Task: estimate the DFT-LDA result for ordered Mg₀.₆₂₅Zn₀.₃₇₅Se₀.₇₅Te₀.₂₅ (space group P1) (P1 configuration, 58% heteroatomic pairs).
Answer: lattice parameter a 7.953 Å, length of lattice vector b 7.967 Å, lattice constant c 8.335 Å, density 4.261 g/cm3 and average distance from each atom to its closest neighbor 2.485 Å

Task: estimate the GGA-PBEsol result for NiPt (space group R3̄m).
Answer: lattice parameter a 2.679 Å, lattice constant c 12.55 Å, density 16.20 g/cm3, average distance from each atom to its closest neighbor 2.602 Å and shortest interatomic distance involving Pt 2.602 Å

Task: estimate the rev-vdW-DF2 result for SnBi₂Sb₂Te₇ (space group P3m1) (+1.6% isotropic strain within the (0001) plane).
Answer: lattice parameter a 4.465 Å, lattice constant c 23.54 Å, density 6.839 g/cm3, average distance from each atom to its closest neighbor 3.114 Å, shortest Bi nearest-neighbour distance 3.097 Å and distance from Bi to its farthest first-shell neighbor 3.283 Å

Q: What does GGA-PBE give for ordered TiSi₀.₈₇₅Ge₀.₁₂₅ (space group P2/m)?
A: The lattice parameter a is 4.240 Å, the length of lattice vector b is 7.319 Å, the lattice constant c is 7.642 Å, the density is 4.569 g/cm3, the average distance from each atom to its closest neighbor is 2.632 Å and the β angle of the conventional unit cell is 91.77 degrees.